Calculated properties

When orthorhombic ordered GeSe0.5S0.25Te0.25 (Cmmm) is calculated with LDA, the computed band gap is 0.00 eV.
We ran MS1 on tetragonal Hf3TaC4 (P4/mmm) and found that its computed band gap is 0.00 eV.
We ran optB86b-vdW on orthorhombic Ta3PtN (Pmmm) and found that its computed band gap is 0.00 eV.
When MgZnSe2 (P-4m2) (+0.75% shear strain between [100] and [001]) is calculated with PBEsol, the computed band gap is 1.73 eV.
When monoclinic ordered Ba1.5Sr0.5ZnBiSb (Pm) is calculated with rev-vdW-DF2, the computed band gap is 0.00 eV.
We ran SG4 on orthorhombic Sc2ZrN (Immm) and found that its computed band gap is 0.00 eV.
We ran DD-r2SCANH on monoclinic LiSbO2 (C2/c) and found that its computed band gap is 4.35 eV.
When monoclinic Sr2CdIn3 (Cm) is calculated with HISS, the computed band gap is 0.00 eV.
When InGa3Sb4 (Pm) is calculated with r2SCAN, the computed band gap is 0.00 eV. In the lab, Ga0.75In0.25Sb (alloy, F-43m) shows a band gap of 0.5 eV (polycrystal, 300 K, electrical and optical).
We ran HISS+SOC on orthorhombic ordered SrSe0.25Te0.5S0.25 (Cmmm) and found that its computed band gap is 2.76 eV.
When tetragonal ZnGa2SiN4 (I-42m) is calculated with DD-r2SCANH+SOC, the computed band gap is 4.53 eV.
When tetragonal SrMgZnSi2 (I-4m2) is calculated with SCAN, the computed band gap is 0.00 eV.
When monoclinic ordered Cd0.5Hg0.5Se (Cm) (under biaxial strain of +1.5% in the (001) plane, other dimensions fixed) is calculated with HSE06, the computed band gap is 0.59 eV.
When cubic ordered Mg0.25Hg0.75Te (P-43m) is calculated with evGW0@r2SCAN, the computed band gap is 0.70 eV.
When Mo2Si2C (P63/mmc) (on the lattice of Mo2Ga2C) is calculated with HSE06, the computed band gap is 0.00 eV.
When Ba2CuO2Br (R-3m) is calculated with PBEsol+U, the computed band gap is 2.79 eV.